formula	symmetry	case	functional	ΔE_H* (HSE06+D4) [eV]
Zn3TeS2	Cmc21	(110) surface	the study of adsorption in HSE06+D4 (starting from r2SCAN's structures)	1.73